The point defect Mg_i in Al8SbAs7 (No. 216) (an ordered alloy) was studied in r²SCAN (remark: the guest may have taken a host atom's site), where its distance from the Mg atom to its nearest neighbour, As (charge 0) equals 2.46 Å.